Computed values

With CCSD(T)//ωB97X-D3(BJ), we obtain for the gas-phase dissociative ionization e⁻ + ZnEt(NHMe) → ZnEt⁺ + NHMe + 2 e⁻ (remark: not checked against measurements) a thermochemical threshold Eth(0 K) of 10.32 eV.
Calculations on RuCpEt(CO)2 adsorbed on amorphous SiO2 with 4.1 OH per nm² (coverage 0.69 per nm², intact) with HSE06-D3//r²SCAN+rVV10 (remark: the same calculation in r2SCAN+rVV10 missed its lab check; one small patch, and a learned potential made the glass; the surface is metastable, as it has a lower form) yield an electronic adsorption energy ΔE_ads, exothermic negative of -1.06 eV.
Calculations on tetragonal (P42/nmc) ZrO2 with La on 3.12% of the cation sites, Y on 3.12% of the cation sites and compensating vacancies on 1.56% of the O sites (stress-free, one quasi-random Zr30LaYO63 cell) with GGA-PBEsol (remark: not checked against measurements) yield an average ion-clamped dielectric constant ε∞ of 5.51.
Calculations on interstitial H at the interfaces of SiO2 with both polar surfaces of 4H-SiC (1.5 Å into the amorphous SiO2 from interface 2, the C face, (000-1), of 4H-SiC against SiO2, bonded to 2 O at charge +1, bonded to 1 O at charge -1) with r²SCAN (remark: one site in one model; includes a wider rearrangement of the stack; the H stays a proton, with its electrons on the stack's own atoms; not converged with the cell's size; its depth differs with its charge; the same calculation in HSE06 missed its lab check) yield an effective correlation energy U for defect charge q = 0 of -0.64 eV.
Calculations on the second saddle point along the reaction path for In–O bond rupture by H2SO4 in water-solvated In(OH)2(H2O)-OIn(OH)2(H2O) (cluster model for In2O3) (3 further explicit waters, etchant at 1 mol/L, its parts already together, a path on which the metal first binds the new group; at this point: 2 H transfers) with B3LYP-D4/C-PCM yield an In–O distance to the leaving group of 2.345 Å and an imag. freq. (abs. value) of 795 1/cm.
Calculations on the elementary step BH3* + I* → BH2* + HI* on Mo(321) with optB88-vdW//rev-vdW-DF2 (remark: the same calculation in rev-vdW-DF2 missed its lab check) yield an activation barrier with respect to the separately adsorbed reactants of 2.60 eV.
With RPBE on r²SCAN geometries, we obtain for one impact of a neutral 15 eV Ar atom on bare monoclinic HfO2(-111) (incident along the normal, on a line that passes 0.80 Å from O 1.2 Å below the top and 1.59 Å from Hf 1.2 Å below the top, slab at 0 K, at the moment of the greatest force on the projectile) (remark: not checked against measurements; one trajectory, not a mean) a potential energy change ΔE_pot from the resting slab and far-off projectile of 9.75 eV.
With rev-vdW-DF2//r²SCAN+rVV10, we obtain for the reaction Zn* + 2 HCl(g) + CH3CN(g) → Zn vacancy holding 2 H + ZnCl2(CH3CN)(g) at a top Zn atom (originally bonded to 3 O) on clean w-ZnO(10-10) (1.34 nm² surface cell) (remark: not checked against measurements) an overall energy of reaction per atom etched of -1.77 eV.
With r²SCAN with half a core hole, we obtain for an O atom (of a hydroxyl; neighbours Ga at 2.02 Å (which has 5 O), In at 2.06 Å (5 O); H at 0.981 Å; 0.98 Å from the defect) at interstitial H (charge +1; as a hydroxyl; nearest metals Ga at 2.5 Å, Ga at 2.6 Å, Zn at 2.6 Å, In at 2.7 Å and Ga at 2.9 Å) in a-InGaZnO4 (low density, 5.24 g/cc) (remark: such values missed their lab check; a learned potential made the glass) an O K-edge XAS onset shift vs. the same atom in the defect-free structure of 2.07 eV and an O K-edge XANES centroid shift (same atom, with defect minus without) of 1.49 eV.
With GGA-PBEsol, we obtain for a 5-atom Bi cluster on bare α-Al2O3(0001) (unreacted with the surface) (remark: the same calculation in r2SCAN+rVV10 missed its lab check; the flat form isn't level) an energy of the heaped or upright form less the flat-lying form of -0.24 eV.
Calculations on the reaction Zn-O + H2O → Zn-OH + H-O of one molecule with one Zn-O bond in amorphous-phase Zn2SiO4 (at one 1.96 Å bond picked as typical, with the attacked Zn bonded to 4 O, and the leaving O to 1 Si and 2 Zn at angles of 113° and 121° to the bond, in the product) with r²SCAN+rVV10 (remark: a learned potential made the glass; other bonds change too) yield a Bader charge on the attacked Zn atom of 1.37 e, a q_Bader(leaving O) of -1.46 e, a q_Bader(O of the molecule) of -1.27 e and a net Bader charge on the transferring H of 0.66 e.
With CCSD(T)//ωB97X-D3(BJ), we obtain for gas-phase LuBr homolysis to Lu and Br (remark: not checked against measurements; includes a large, rough spin-orbit shift; an atom's spin-orbit lowering may be too small) a bond dissociation energy at 0 K of 4.93 eV.
Calculations on the reaction Ru(CH2CHCH2)2(cod)(g) + 14 HCOOH(g) → Ru(s) + 28 CO(g) + 25 H2(g) (cod: 1,5-cyclooctadiene) with optB88-vdW//rev-vdW-DF2 (remark: this method missed its lab check, putting depositions too far uphill) yield an electronic energy change of the reaction, ΔE of 32.51 eV, a ΔrG at 200 °C, pi = 1 bar for every gas of 0.67 eV, a ΔrG at 300 °C, pi = 1 bar for every gas of -4.62 eV and a ΔrG at 400 °C, pi = 1 bar for every gas of -9.96 eV.
Calculations on the gas-phase dissociation CF3C≡CF → CF3 + C2F (parent molecule: tetrafluoropropyne) with r²SCAN-D4//ωB97X-D3(BJ) (remark: not checked against measurements) yield a bond dissociation energy at 0 K of 5.05 eV.
Calculations on gaseous AsCl2(NEt2) (name: dichloro(diethylamino)arsine) with B2GP-PLYP-D3(BJ)//ωB97X-D3(BJ) (remark: not checked against measurements; the ion is at best metastable) yield an adiabatic ionization energy (AIE) of 8.22 eV.
With PBE0-D3(BJ), we obtain for the gas-phase reaction Ge(NEtMe)4 → Ge(NHMe)(NEtMe)3 + C2H4 (remark: not checked against measurements) a reaction enthalpy ΔHr at T = 298 K of 96.2 kJ mol⁻¹ and an entropy change of the reaction at 298 K and 1 bar of 187 J/(mol K).
Calculations on the gas-phase dissociative electron attachment e⁻ + S2 → S⁻ + S (parent molecule: disulfur) with CCSD(T)//ωB97X-D3(BJ) (remark: not checked against measurements) yield a thermochemical threshold Eth(0 K) of 2.26 eV.
Calculations on the mean line of the regular O atoms inside the amorphous SiO2 in a stack of monoclinic HfO2(001) on amorphous SiO2 with HSE06 ΔSCF (remark: one small model of the interface; includes this model's interface dipole) yield a core-level O 1s binding energy (from the valence band maximum of monoclinic HfO2, calibrated to one measured line) of 529.23 eV.
With rev-vdW-DF2, we obtain for SiHCl3* dissociation into SiCl3* and H* on the Si-terminated (112) surface of tetragonal MoSi2 with 16.9 preadsorbed F atoms per nm² (surface cell area 1.24 nm²) (remark: not checked against measurements; the surface itself rearranges; the layer rearranges into a higher form than its reference, and a lower one may exist; may include a further rebuilding of the surface) an energy change of the surface reaction, each species adsorbed on its own of 1.16 eV.
Calculations on a Zn atom (bonded to 4 O; 3.15 Å from the defect) at interstitial H (charge -1; as H on metal; nearest metals In at 1.9 Å, In at 1.9 Å, In at 3.1 Å, Zn at 3.1 Å and Zn at 3.2 Å) in amorphous indium zinc oxide with an atomic In:Zn ratio of 1:2 with LAK on r²SCAN geometries (remark: such values missed their lab check; a learned potential made the glass; usually not the lowest form at this charge) yield a ⁶⁷Zn quadrupole coupling constant (C_Q) of 17.1 MHz.
With PBEsol on r²SCAN geometries, we obtain for a recoiling Si atom in Si3N4 (β-Si3N4 structure, bonded to 4 N, 182-atom cell at 0 K, kicked along [0.18 -0.36 0.18 -1], 49° from pointing at a bonded neighbour, on a line that passes 0.8 Å from the Si atom 4.1 Å ahead, one trajectory after a recoil of 67.5 eV) (remark: not checked against measurements) a maximum potential energy along the trajectory relative to the perfect crystal of 45.48 eV.
With B2GP-PLYP-D3(BJ)//ωB97X-D3(BJ), we obtain for gaseous Zn(NiPr2) (name: (diisopropylamido)zinc) (remark: not checked against measurements; a ground state's spin is unsure; the ion is at best metastable) an adiabatic ionization energy (AIE) of 6.95 eV.
With LAK on r²SCAN geometries, we obtain for an O atom (bonded to 4 Zn; 3.08 Å from the defect) at an O vacancy holding two H (charge +2; as one H on metal and a hydroxyl; the missing O was bonded to 1 Ga and 3 Zn; nearest metals Ga at 1.9 Å, Zn at 1.9 Å, Zn at 2.1 Å, Zn at 2.8 Å and Zn at 3.3 Å) in amorphous gallium zinc oxide with an atomic Ga:Zn ratio of 1:2 (remark: such values missed their lab check; a learned potential made the glass) a ¹⁷O quadrupole coupling C_Q (eQV_zz/h) of 2.15 MHz.
Calculations on Cu_4 on clean monoclinic ZrO2(-111) (lowest-energy non-flat-lying structure) with r²SCAN+rVV10 yield a d_min(Cu-Cu) in the cluster of 2.24 Å, a shortest interatomic distance to O in the surface of 1.87 Å, a Bader charge transfer from the cluster to the support (positive when the cluster loses electrons) of 0.17 e, a cluster net spin magnetic moment from Hirshfeld analysis of 0.0 μB and an energy to detach the cluster from the support with its shape held frozen (positive if bound) of 4.14 eV.
Calculations on a vacant Ga site next to interstitial H in α-GaN (most stable configuration of each charge state) with DD-r²SCAN (remark: the spin is unsure; not checked against measurements) yield a relaxation volume ΔV_rel of the 0 charge state of 3.0 Å³, a biaxial strain coefficient of the formation energy, (001) plane, tensile strain positive, charge state q = 0 of -60 meV/%, a strain sensitivity of the defect formation energy under [100] uniaxial tensile stress, signed minimum over orientations (q = 0) of -23 meV/% and a strain sensitivity of the defect formation energy under [100] uniaxial tensile stress, signed maximum over orientations (q = 0) of -14 meV/%.
Calculations on oP10-CrB4 (r²SCAN meta-GGA geometry, axes labelled b, a, c from longest to shortest) with HSE06 + Boltzmann transport with a constant mean free path (remark: the same calculation in r2SCAN missed its lab check; so anisotropic that a polycrystal's value can lie far from the mean) yield an apparent charge-carrier density from the modulus of the mean Hall constant at 295 K of 0.328 ×10²² cm⁻³ and a Hall mobility at 295 K normalized to a 1 nm mean free path of 2.60 cm²/Vs.
Calculations on a Br atom (bonded to 2 Ir of the surface; one of 2 alike) of reacted SiBr4 (split into Br2Si (on Ir) and 2 × Br (on Ir)) on adsorbate-free Ir (111) facet (θ = 0.98 nm⁻²) with RPBE ΔSCF on r²SCAN+rVV10 geometries (remark: its lab check passed, but had no case like this; other products may be lower) yield a Br 3d5/2 binding energy (referenced to the Fermi level, calibrated to one measured line) of 68.69 eV.
Calculations on interstitial N in diamond cubic Si (space group Fd-3m) (net spin 1 μB at charge 0 and 0 μB at charge -1, in a metastable form at charge 0) with HISS (remark: this method missed its lab check) yield an ε(0/-1) − Ev of 0.55 eV and an Ec − ε(0/-1) of 0.87 eV.
Calculations on gaseous ZrCl3(OAc)⁻ (doublet, anion of: (acetato)trichlorozirconium) with ωB97X-D3(BJ) yield a ZPE of 1.482 eV.
Calculations on an all-amorphous HfO2/In3GaZn2O8 layer stack (interface #1) with HSE (remark: one small model of the interface; this method missed its lab check) yield a valence band offset, VBM of amorphous In3GaZn2O8 minus VBM of amorphous HfO2 of 0.42 eV and an electron barrier height from the amorphous In3GaZn2O8 CBM to the amorphous HfO2 CBM of 2.88 eV.
Calculations on the bimolecular gas-phase exchange Rh(CH2CHCH2)3 + SiH(CH3)3 → RhH(CH2CHCH2)2 + Si(CH2CHCH2)(CH3)3 with ωB97X-D3(BJ) yield a length of the newly formed Rh–H bond in the first product of 1.52 Å, a Mayer bond order (MBO) of the newly formed Rh–H bond in the first product of 0.86, a Hirshfeld atomic charge of rhodium in product 1 of 0.29 e, a r(Si–C) for the bond formed in the second product of 1.89 Å, a MBO of the newly formed Si–C bond in product 2 of 1.03 and a charge on the silicon centre in the second product by Hirshfeld partitioning of 0.39 e.
Calculations on a Zn atom (neighbours O at 1.93, 2.01, 2.09 and 2.17 Å; nearest metal Zn at 2.92 Å; 2.03 Å from the defect) at an O vacancy (charge +2; the missing O was bonded to 1 In, 1 Ga and 2 Zn; nearest metals Zn at 2.0 Å, Zn at 2.3 Å, In at 2.6 Å, Ga at 2.9 Å and Ga at 3.2 Å) in a-InGaZnO (In:Ga:Zn = 5:1:3) with HSE06 on r²SCAN geometries (remark: such values missed their lab check; a learned potential made the glass; includes a lasting rearrangement of the glass) yield a ⁶⁷Zn quadrupole coupling constant (C_Q) of 48.4 MHz and an asymmetry parameter η of the electric field gradient tensor of 0.49.